Compound & Symmetry & Case & Method & Remark & Result \\
\hline
bare CoSi2(111), ending in a Si-Co-Si trilayer & - & C atom (in C8H21N2Si; bonded to 2 H, N and C; one of 4 alike) of reacted SiH2(NEt2)2 (split into C8H21N2Si (on Co and Si) and H (on Co)), coverage 0.91 per nm² & PBEsol ΔSCF on r²SCAN+rVV10 geometries & its lab check passed, but had no case like this; other products may be lower & C 1s binding energy (referenced to the Fermi level, calibrated to one measured line) 285.96 eV \\
fluorosilicate glass (SiOF) with 7% F (modelled as Si36F8O68) & - & one Kr atom, at one cell's bottleneck, in a ring of 7 Si and 7 O atoms, centred 2.02 Å from the nearest atom of the undisturbed glass, closest contact Kr to O 2.79 Å & transition-state theory on r²SCAN+rVV10 & not checked against measurements; the glass is a bond-switching model; may hold only below about 10^5 Pa; uncertain by an order of magnitude or more; a real film may be far more permeable & log₁₀[P/(mol m⁻¹ s⁻¹ Pa⁻¹)] (that cell, dilute gas, 25 °C) -35.5 \\
a-InGaZnO$_4$ & - & O atom (neighbours In at 2.09 Å (which has 5 O), In at 2.10 Å (5 O), In at 2.14 Å (5 O); 2.63 Å from the defect) at an O vacancy (charge +2; the missing O was bonded to 2 In and 2 Zn; nearest metals Zn at 2.2 Å, In at 2.4 Å, In at 2.4 Å, Ga at 3.0 Å and Zn at 3.5 Å), broadening = 1 eV, energy calibrated to expt. ZnO peak & LAK with a full core hole on r²SCAN geometries & such values missed their lab check; a learned potential made the glass; includes a lasting rearrangement of the glass & O K-edge XANES onset energy at σ = 0.25 Mb 530.95 eV; normalized first moment of the O K-edge XAS spectrum over 528–548 eV 538.34 eV; O K-edge NEXAFS peak position (1st of 4) 532.1 eV; O K-edge absorption peak energy (2nd of 4 peaks) 536.3 eV; energy of the 3rd of 4 absorption maxima at the oxygen K edge 538.4 eV; energy position of peak 4 of 4 in the O K-edge X-ray absorption near-edge structure 546.9 eV \\
isolated neutral Ne–Pb diatomic system & - & lowest unrestricted SCF solution located & scalar-relativistic r²SCAN & - & net number of unpaired electrons at 2 Å 2; net number of unpaired electrons at 2.2 Å 2; net number of unpaired electrons at 2.4 Å 2; net number of unpaired electrons at 2.6 Å 2; net number of unpaired electrons at 2.8 Å 2 \\
Co(acac)2 adsorbed on Al/Co-terminated CoAl(110) precovered with 5.0 CH3 per nm² & - & 1.6 nm² cell, acac: acetylacetonate & optB88-vdW//rev-vdW-DF2 & the same calculation in rev-vdW-DF2 missed its lab check on clean surfaces & E$_{ads}$ (negative if bound) -1.35 eV \\
β-Si$_3$N$_4$(0001) terminated with 6.0 NH$_2$ and 6.0 NH groups per nm² & - & reaction Hf-N-H* + WF6 → Hf-N-WF5* + HF (next cycle's ligand exchange; following N-H* + HfCl4 → N-HfCl3* + HCl and then N-HfCl3* + NH3 → N-HfCl2(NH2)* + HCl and then N-HfCl2(NH2)* + NH3 → N-HfCl(NH2)2* + HCl and then N-HfCl(NH2)2* + NH3 → N-Hf(NH2)3* + HCl; the grafted Hf is bonded to one N and two NH2 of the surface), 1.50 nm² simulation cell & transition-state theory on RPBE//r²SCAN+rVV10 & r2SCAN+rVV10 missed its lab check on barriers; other bonds change too & log₁₀ of the first-order rate constant for crossing the barrier from an intermediate, in s⁻¹, at 100 °C 5.3; log₁₀ of the first-order rate constant for crossing the barrier from an intermediate, in s⁻¹, at 200 °C 7.0; log₁₀ of the first-order rate constant for crossing the barrier from an intermediate, in s⁻¹, at 300 °C 8.2; log₁₀ of the first-order rate constant for crossing the barrier from an intermediate, in s⁻¹, at 400 °C 9.0 \\
cubic Y2O3 & Ia-3 & Pb on Y's site, on the 8a site with 6 O neighbours at a mean 2.28 Å & r²SCAN with HSE06 band edges & this method missed its lab check on levels & ZPL position for electron capture by a center of charge +1 2.91 eV; relaxation energy for electron capture in charge state +1 1.26 eV; average phonon energy for electron capture in charge state +1 60 meV; lower bound on the HR factor for electron capture at charge +1 21.0; classical barrier for electron capture by multiphonon emission at a center of charge +1 0.54 eV; emission FWHM at 300 K for electron capture in charge state +1 0.71 eV \\
unsupported 8-cation-layer HfO$_2$ (210) slab cleaved from the antipolar Pbca phase & - & indexed with a = 10.0 Å, b = 5.2 Å, c = 5.0 Å, no adsorbates & PBEsol on r²SCAN+rVV10 geometries & not checked against measurements & surface energy (mean of both faces) 1.66 J/m^2; energy above the bulk monoclinic (P21/c) polymorph 514.4 meV per cation; total energy of the corresponding bulk phase relative to the bulk m-phase (P21/c) 42.3 meV per cation; abs(E$_{vac}$(top face) − E$_{vac}$(bottom face)) 0.00 eV \\
O vacancy near the interface of amorphous HfO$_2$ on monolayer MoS$_2$ & - & 6.1 Å into the amorphous HfO2 from interface 1, total charge +1, reaction: H in the O vacancy → the vacancy + H on a nearby anion & HISS + transition-state theory with a kT/h prefactor & one path at one site in one model; not checked against measurements & log₁₀ of the forward reaction rate (s⁻¹) including zero-point energy at 125 °C -25.1; log₁₀ of the forward reaction rate (s⁻¹) including zero-point energy at 400 °C -9.3; log10 of the backward rate constant in s⁻¹, including ZPE correction, at 125 °C 10.0; log10 of the backward rate constant in s⁻¹, including ZPE correction, at 400 °C 11.4 \\
B_P in free-standing monolayer phosphorene & - & - & dielectric-dependent range-separated hybrid r²SCAN & such values missed their lab check & charge-state transition level (0/−) referenced to the VBM 1.73 eV; charge-state transition level (0/−) under the CBM 0.42 eV; ε(0/-1) vs. vacuum -4.03 eV \\
Rh atom dissolved interstitially in amorphous HfO$_2$ & - & total charge +1, E$_F$ halfway between the band edges, sample mean over cells with the metal at each cell's lowest-energy site & r²SCAN+rVV10 on r²SCAN geometries & not checked against measurements; a learned potential made the glass; the glass settled further in some cells & solution energy relative to bulk Rh 1.55 eV; formation energy with μ_Rh set to the energy of an isolated Rh atom -4.23 eV \\
gas-phase reaction CH3CH2SH + SiH(NH2)3 → H2 + Si(NH2)3(SCH2CH3) & - & second reactant: a molecular model of a hydride on nitride; surface modeled: silicon nitride & transition-state theory with Eckart tunneling on PBE0-D3(BJ)//ωB97X-D3(BJ) & not checked against measurements & log10 k$_{HPL}$ at 100 °C (k in cm³/molecule/s) -34.5; log10 k$_{HPL}$ at 200 °C (k in cm³/molecule/s) -30.5; log10 k$_{HPL}$ at 300 °C (k in cm³/molecule/s) -27.9; log10 k$_{HPL}$ at 400 °C (k in cm³/molecule/s) -26.1 \\
gaseous N,N'-diisopropylformamidine (HiPr-fmd) & - & C atom (bonded to 3 H and C; the lower in binding energy of 2 such; one of 2 alike), isolated molecule & RPBE ΔSCF on r²SCAN+rVV10 geometries & - & binding energy E$_b$ of the carbon 1s level with respect to the vacuum level on a scale anchored to one measured peak 289.94 eV; XPS chemical shift of C 1s vs. C bonded to 4 H in CH$_4$(g) -0.91 eV \\
amorphous In-Zn mixed oxide with a molar In-to-Zn ratio of 1:5 & - & O atom (bonded to 1 In and 3 Zn; 3.17 Å from the defect) at interstitial H (charge -1; as H on metal; nearest metals Zn at 1.7 Å, Zn at 1.7 Å, In at 2.7 Å, In at 3.0 Å and Zn at 3.0 Å) & r²SCAN & not checked against measurements; a learned potential made the glass; usually not the lowest form at this charge; without the cell's charged background, about 0.2 eV higher per unit of positive charge; with the core hole its sign may differ & initial-state O 1s core-level binding energy shift relative to the O average in the defect-free film 0.33 eV; initial-state chemical shift of the O 1s XPS binding energy from the same atom's defect-free value 0.13 eV \\
bond-breaking step RuO$_4$* → RuO$_3$* + O* on oxygen-precovered ruthenium (0001), 5.9 O nm⁻² & - & periodic surface cell of 1.02 square nanometres & harmonic transition-state theory on optB88-vdW//rev-vdW-DF2 & the same calculation in rev-vdW-DF2 missed its lab check on clean surfaces' barriers; a bond is so stretched that an adsorbate may be little more than its pieces; an adsorbed state may be short-lived; a ligand has nearly left the adsorbed molecule; no saddle was found on the path; may be too fast, as any rise to the separated fragments isn't counted & 200 °C forward rate constant, log10(k/s⁻¹) 13.0; 300 °C forward rate constant, log10(k/s⁻¹) 13.1; 400 °C forward rate constant, log10(k/s⁻¹) 13.1 \\
tetragonal (P42/nmc) ZrO2 with Al on 6.25% of the cation sites, Sc on 6.25% of the cation sites and compensating vacancies on 3.12% of the O sites & - & stress-free, one quasi-random Zr28Al2Sc2O62 cell & r²SCAN+rVV10 & the tetragonal cell is distorted, and is tetragonal only on average & volume per cation site 33.25 Å³ \\
RP Sr$_4$Ti$_3$O$_{10}$ & - & (001) film at -3% biaxial strain, space group Cmce & GGA-PBEsol & not checked against measurements; the Ruddlesden-Popper cell can't hold tilts that may lower it & deformation energy vs. the unstressed lattice 359.6 meV per formula unit; average biaxial stress (+ tensile, − compressive) -8.9 GPa \\
unmodified molybdenum (110) & - & ordered monolayer of the sulfonic acid C8H18O3S (R-SO3H → RSO3* + ½ H2, R = octyl) & optB88-vdW on rev-vdW-DF2 geometries & not checked against measurements; a small difference, which magnifies errors & reaction energy per additional molecule as coverage goes from 3.58 to 4.09 nm⁻² (negative if favourable) -3.8 eV; reaction energy per additional molecule as coverage goes from 4.09 to 4.77 nm⁻² (negative if favourable) -3.9 eV \\
a-W$_{39}$Si$_{23}$N$_{38}$ & - & spin-unpolarized & PBEsol on rescaled r²SCAN cells & not checked against measurements; a learned potential made the glass & volumetric mass density 11.07 g/cc \\
attack of two HF molecules in water that cleaves the Ge–Si bond of Ge(SiH$_3$)(OH)$_2$-SiH$_3$ (a molecular model of SiGe) & - & with 3 extra waters treated explicitly, 1 mol L⁻¹ preassembled etchant, direct pathway involving no adduct & PBE0-D3(BJ)/SMD//B3LYP-D4 & this method missed its lab check; in ωB97M-V/SMD it lies below a neighboring minimum, so is no barrier from that side & G(TS2, 2 H transfers) − G(separated reactants) at 25 °C 136.5 kJ mol⁻¹ \\
gaseous Si(OH)2(OEt) & - & name: ethoxodihydroxosilicon & ωB97X-D3(BJ) & - & Hirshfeld atomic charge of Si 0.40 e; net Hirshfeld charge per coordinated OH group -0.14 e; Hirshfeld charge on the ethoxy ligand -0.13 e; Si Hirshfeld spin population 0.71; ρ$_{spin}$ per OH ligand (Hirshfeld) 0.10; Hirshfeld spin population ρ$_s$(OEt) 0.10 \\
2H-aluminium nitride & - & diffusion of the Hf$_\text{Al}$-V$_\text{Al}$ complex, path: the lowest for long-range travel, charge -2 & r²SCAN & a rival form or path lies close; not checked against measurements & migration barrier at a hydrostatic volumetric strain of -1.5% 3.068 eV; migration barrier at a hydrostatic volumetric strain of +1.5% 2.938 eV; activation energy for migration under -2% biaxial strain in the (001) plane 2.776 eV; activation energy for migration under +2% biaxial strain in the (001) plane 3.085 eV; E$_m$ under [100] uniaxial stress at -1% strain (most favourable orientation) 2.964 eV; E$_m$ under [100] uniaxial stress at +1% strain (most favourable orientation) 3.024 eV \\
Cu1 Sc1 Si1 & P$\bar{6}$2m, no. 189 & r²SCAN geometry & HSE & - & average Fermi velocity 5.24 ×10⁵ m/s \\
the gas-phase dissociative electron attachment e⁻ + GeH2FCl → GeH2Cl⁻ + F & - & - & CCSD(T)//ωB97X-D3(BJ) & not checked against measurements & thermochemical threshold at 0 K 3.13 eV \\